| Crystal | Symmetry | System | measured | Method | Remark | Result |
|---|---|---|---|---|---|---|
| hexagonal sodium antimonide | No. 194 | - | density 2.67 g/cm³ (hexagonal, calculated density) | r2SCAN | - | theoretical density 2.72 g cm⁻³; formation energy with respect to competing phases -88 meV per atom; cohesive energy Ec 2.02 eV per atom |
| BiGaO3 | Pc | - | - | DD-r²SCANH with spin-orbit coupling | - | DD-r²SCANH Eg(min. direct) − Eg(fundamental) 0.59 eV |
| BaCdS₂ | No. 62 | - | - | r2SCAN | - | theoretical density 4.77 g cm⁻³; formation energy with respect to competing phases 17 meV per atom; cohesive energy Ec 3.87 eV per atom |
| BaSi₂As₂Te₂ | No. 66 | - | - | r2SCAN | - | volume per atom 32.1 A^3/atom |
| AgBiPo₂ | No. 166 | - | - | r²SCAN+rVV10 | - | magnetic moment 0.00 μB/atom |
| NbSe2Cl2 | C2/m | - | - | HSE06 | - | computed energy band gap 1.26 eV |
| CsPtAg | No. 123 | - | - | r2SCAN | - | volume per atom 38.1 A^3/atom |
| LaCuTeSe | P3m1 | - | - | r2SCAN | without LO-TO splitting | highest-frequency Γ mode without LO–TO splitting 180 cm⁻¹ |
| PbHg₂SeS₂ | No. 5 | - | - | HSE06 with spin-orbit coupling | - | HSE06+SOC band gap indirectness (E_dir − Eg) 0.59 eV; valley splitting at the valence band maximum (HSE06) 52 meV |
| Al₂B₃O₆N | No. 186 | - | - | r2SCAN | - | theoretical density 3.23 g cm⁻³; formation energy with respect to competing phases 145 meV per atom; cohesive energy Ec 6.51 eV per atom |
| BaReN₃ | No. 160 | - | - | r2SCAN | - | magnetic moment 0.00 μB/atom |
| GeF₃ | No. 148 | - | - | r2SCAN | - | bulk modulus B0 20 GPa |
| HfTaSb | No. 139 | - | - | r2SCAN | - | magnetic moment 0.00 μB/atom |
| Ca₃Y₅P₄ | No. 166 | - | - | r2SCAN | the magnetic order is undecided | magnetic moment 0.03 μB/atom |
| CaTl2Pb | P4mm | - | - | r2SCAN | - | volume per atom 28.6 A^3/atom |
| HgCd₂S₃ | No. 156 | - | - | r2SCAN | - | ε∞ 6.34 |
| Li4SrP2 | R-3m | - | - | PBEsol, quasi-harmonic to first order | - | average linear thermal expansion coefficient at room temperature (PBEsol) 19.5 ×10⁻⁶ K⁻¹; mode-averaged Grüneisen parameter at room temperature calculated with the PBEsol functional 1.22; PBEsol thermal pressure coefficient at room temperature 2.48 MPa/K |
| Rb₂ZrSF₄ | No. 71 | - | - | r²SCAN+rVV10 | - | theoretical density 3.66 g cm⁻³; formation energy with respect to competing phases 47 meV per atom; cohesive energy Ec 4.98 eV per atom |
| ScAlC | No. 63 | - | - | r²SCAN+rVV10 | - | computed energy band gap 0.00 eV |
| TlCa2AsTe4 | Cm | - | - | r²SCAN+rVV10 | - | theoretical density 5.72 g cm⁻³; formation energy with respect to competing phases 29 meV per atom; cohesive energy Ec 3.49 eV per atom |
| NICl | C2/m | - | - | r²SCAN+rVV10 | - | volume per atom 30.3 A^3/atom |
| TlCuSe | No. 129 | - | - | r²SCAN+rVV10 | - | volume per atom 22.3 A^3/atom |
| LaI2Br | Cmcm | - | - | DD-r²SCANH with spin-orbit coupling | - | computed energy band gap 3.74 eV |
| NaSbTe₂ | No. 166 | temperature: 300, doping: 21 | - | a constant relaxation time in r²SCAN with spin-orbit coupling | - | thermoelectric power for 10²¹ electrons/cm³ at room temperature assuming a constant relaxation time -22 μV/K; CRTA Seebeck coefficient α at a p-type doping level of 10²¹ cm⁻³ and 300 K 103 μV/K |
| Cs₂AgGaF₆ | No. 166 | - | - | r²SCAN+rVV10 | - | heat of formation -2.73 eV per atom |
| BaPdAs₂ | No. 63 | - | - | r2SCAN | - | magnetic moment 0.00 μB/atom |
| RbNbMoO₆ | No. 9 | - | - | r2SCAN | - | static k value 37.6 |
| La2RuH6 | Fm-3m | - | - | r2SCAN | the magnetic order is undecided | largest site-resolved magnetic moment 0.09 μB; magnetisation μ0M 0.07 T; magnitude of the spin polarization at the Fermi level 17 %; energy of the lowest non-ferromagnetic order relative to the ferromagnetic state 0.0 meV per magnetic atom |
| PbMgF₆ | No. 148 | - | - | r²SCAN+rVV10 | - | computed energy band gap 4.02 eV |
| Na2ZnGeSe4 | I-42m | - | - | PET-OMAD, Reuss's bound at 300 K (on a structure that the potential relaxed and DFT didn't) | - | MLIP-predicted bulk modulus (Reuss average) at room temperature 25 GPa |
| mattagamite (cobalt ditelluride) | - | - | - | r²SCAN+rVV10 | - | largest site-resolved magnetic moment 1.15 μB; magnetisation μ0M 0.18 T; magnitude of the spin polarization at the Fermi level 100 %; energy of the lowest non-ferromagnetic order relative to the ferromagnetic state 87 meV per magnetic atom |
| CaAl₂C₂ | No. 164 | - | - | r2SCAN | - | electron Fröhlich coupling constant α 0.70; large electron polaron binding energy 49.7 meV; Fröhlich polaron coupling constant αh of valence-band holes 0.84; large hole polaron binding energy 59.8 meV; average energy of the polar LO modes 70 meV; clamped-ion dielectric constant ε∞ for polaron modeling 7.98 |